First-principles data

crystal & case & functional & remark & lowest of the three F normal-mode frequencies in a rigid host [1/cm] & middle of the three vibrational frequencies of F (host atoms fixed) [1/cm] & highest of the three F normal-mode frequencies in a rigid host [1/cm] \\
\hline
interstitial F atom beneath the Cu(111) surface & least tightly bound of 3 adsorbed F per cell (5.9 per nm²), incorporated at its most favorable site 2.15 to 4.3 Å into the slab, with the others kept on the surface & rev-vdW-DF2 & a host atom moved far off its site; metastable, as a structure with a displaced host atom lies lower & 191 & 197 & 326 \\